Formula  Space group  System  experiment  Method  Remark  Result
In4Al3As7  Imm2  neutral indium vacancy (site 1 of 2), vs. pure elements, 28 atoms/cell  -  PET-MAD-S 1.6 (machine-learned potential)  -  E_f 3.9 eV
Pb4SnS5(100) slab  I4/m  13.9 Å thick  -  DFT-LDA  -  electron affinity χ 4.4 eV
Y3CuO6(110) slab  P-1  11.5 Å thick  -  SevenNet-l3i5 (machine-learned potential)  -  specific surface energy 1.0 J m⁻²
B1 indium(III) arsenide(001) slab  -  11.3 Å thick  InAs (F-43m): surface energy = 0.43 J/m² (single crystal, (110) face, indentation)  PET-MAD-S 1.6 (machine-learned potential)  -  specific surface energy 0.4 J m⁻²
Ta2CrMn3  R-3m  -  -  optPBE-vdW  -  mean density of states in a window of roughly ±0.4 eV centred on EF 1.215 states/eV per atom; electron spin polarization in an energy window around EF 10.45 %; largest atomic spin magnetic moment 1.197 Bohr magnetons
NiAs-type niobium monosulfide(10-10) slab  -  11.3 Å thick  -  DFT-LDA  doubtful: it includes the strain energy of another functional's geometry  specific surface energy 1.2 J m⁻²
YIrGa  Pnma  (001) surface, 7.7 Å film  -  SCAN+rVV10  doubtful: it includes the strain energy of another functional's geometry  specific surface energy 1.8 J m⁻²
Y3AsS2(10-10) slab  P-3m1  10.2 Å thick  -  SOGGA  -  calculated electronic band gap 0.0 eV
Nb2Pd4InGa  Pmmm  zinc on the palladium site, 1/16 substitution  -  AM05  -  mean density of states in a window of roughly ±0.4 eV centred on EF 0.655 states/eV per atom
Hf5S8Se2  C2/m  -  -  HSE06+D3(BJ)  doubtful: it includes the strain energy of another functional's geometry  formation enthalpy -1.8 eV atom⁻¹
CoCu7(010) slab  P2_1/m  6.2 Å thick  -  GGA-PBEsol  -  magnetization M 0.2 μ_B/atom
Ca4Sb2N  -  film, in (100) orientation,, film thickness ~10 Å, plane indexed on the ordered lattice, Sr replacing the outermost Ca atoms  -  HSE  doubtful: this k-mesh is coarse for a metal  WF 4.1 eV